First-principles data

1. CuIn5S4Se4 (P-42m), neutral In vacancy (next to 2 S and 2 Se), 28-atom cell: DFT (PBEsol) (remark: doubtful: the moment doesn't fit the electron count, so bands are partly filled on this k-mesh) net magnetic moment of the simulation cell (spin only) 2.3 μB, maximum site-projected spin moment 0.329 μB
2. Ge2PtSe2Te2 (C2/m), sheet, 1 layer: rVV10 enthalpy of formation -0.1 eV per atom
3. CaO7Ti2Zr (C2), substitutional P impurity at the O site (site 3 of 4), 1 in 21: DFT (LDA) net magnetic moment of the simulation cell (spin only) 1 μB, maximum site-projected spin moment 0.838 μB
4. F6InMnV(11-20) (P312), 11.0 Å film: DFT (r2SCAN) maximum site-projected spin moment 4.411 μB
5. Sn5SSe4 (I4/mmm): DFT (PBEsol) V/N 26 Å³/atom
6. CGe2Si3 (C2221), neutral Ge vacancy (site 2 of 2), 24-atom cell, from the pure elements: DFT (LDA) (remark: doubtful: it includes the strain energy of another functional's geometry) defect formation enthalpy ΔHf 2.3 eV
7. Mg3ZnGa4 (P-1), neutral Zn-on-Ga antisite, 32-atom cell, from the pure elements: DFT (PBEsol) defect formation enthalpy ΔHf 0.1 eV
8. AlB2-type zirconium diboride, substitutional Co impurity at the Zr site, 1 in 8: mBEEF density of states N(E) averaged over approximately EF ± 0.4 eV 0.171 states/eV per atom, spin polarization near EF -14.77 %, net magnetic moment of the simulation cell (spin only) 2.585 μB, maximum site-projected spin moment 2.048 μB
9. CuSb2Ti5 (C2/c), neutral antisite Sb on the Cu sublattice, 32-atom cell: SOGGA density of states N(E) averaged over approximately EF ± 0.4 eV 1.068 states/eV per atom
10. Sr2SnI6 (C2/m), sheet, 2 layers: r²SCAN+D3(BJ) effective mass of electrons 0.51 mₑ
11. Fe3SiY2(10-10) (P63/mmc), 4.4 Å film: DFT (r2SCAN) density of states N(E) averaged over approximately EF ± 0.2 eV 0.816 states/eV per atom, spin polarization near EF -37.98 %
12. ordered WS0.5Se1.5 (Pmm2), substitutional Sb impurity at the Se site (site 1 of 3), 1 in 12: rVV10 (remark: doubtful) net magnetic moment of the simulation cell (spin only) 0.193 μB, maximum site-projected spin moment 0.024 μB
13. Co2MoPt, (100) film, about 7 Å thick, with Rh for the outermost Co: DFT (LDA) magnetic moment per atom 0.2 μB/atom
14. WC-type ruthenium monoboride: SevenNet-0 (machine-learned potential) V/N 10 Å³/atom
15. AlIr2Mn2Ti2Zn (P-4m2), neutral Al vacancy, 32-atom cell: r²SCAN+rVV10 (remark: doubtful) density of states N(E) averaged over approximately EF ± 0.4 eV 0.618 states/eV per atom, spin polarization near EF -4.94 %, net magnetic moment of the simulation cell (spin only) 29.79 μB, maximum site-projected spin moment 3.949 μB
16. Pb2Si5Ge3O18 (Pm): MACE-MPA-0 (machine-learned potential) highest phonon frequency at q = 0 for the cell used in the calculation 1035 cm^-1
17. Ag2K2Te4Zr (C222), substitutional vanadium impurity at the Zr site, 1 in 4: r²SCAN+rVV10 net magnetic moment of the simulation cell (spin only) 1 μB, maximum site-projected spin moment 1.334 μB
18. Hf2ZrCrN4 (Pmmm): DFT (r2SCAN) polycrystalline longitudinal sound velocity 6.790 km s⁻¹, polycrystalline transverse sound velocity 3.970 km s⁻¹, elastic Debye temperature θD 585.8 K
19. Cl6Fr2Ta (Fm-3m): DFT (PBEsol) density of states N(E) averaged over approximately EF ± 0.2 eV 1.190 states/eV per atom, Voigt–Reuss–Hill shear modulus 5.55 GPa, Hill-averaged Young's modulus 14.25 GPa, C11 16.74 GPa, C12 8.16 GPa, C44 6.59 GPa
20. Al2CaPtZn (I4mm), neutral O in an interstitial position, 25-atom cell: DFT (r2SCAN) density of states N(E) averaged over approximately EF ± 0.4 eV 0.407 states/eV per atom
21. MgSc2Au2 (P4/mbm), (100) surface, 19.1 Å film: BLYP (remark: doubtful: it includes the strain energy of another functional's geometry) surface energy γ 1.3 J m-2
22. Cs3MnO3 (P1), Rb substituting for Cs (5-fold site), 1 in 12: DFT (PBEsol) net magnetic moment of the simulation cell (spin only) 0.000 μB, maximum site-projected spin moment 2.908 μB
23. CoF6Os(11-20) (R-3), 10.4 Å film: DFT (PBEsol) surface energy γ 0.9 J m-2
24. Gd2O7V2 (P-1), neutral Gd vacancy (site 1 of 2), 44-atom cell: r²SCAN0 (remark: not the ground state; doubtful) calculated maximum gap around the Fermi energy 2.140 eV